Calculated properties

Formula & Space group & Case & Theory & Average strain perpendicular to the loading direction [%] \\
\hline
Y$_{2}$La$_{3}$Mg & P4/mmm, tetragonal & uniaxially strained by -0.75% along [110] & DFT (PBEsol) & 0.268 \\